Calculated properties

Compound & Symmetry & Theory & Result \\
\hline
CuP₂PdSr₂ & P6̄m2 & r2SCAN & nearest-neighbour bond length d(Cu–P) 2.38 angstrom; nearest-neighbour bond length d(Pd–P) 2.38 angstrom; nearest-neighbour bond length d(Sr–Cu) 3.23 angstrom \\
AlSiTa₄ & I422 & r2SCAN & C11 325 GPa; C12 173 GPa; C13 129 GPa; C33 370 GPa; C44 157 GPa; C66 136 GPa \\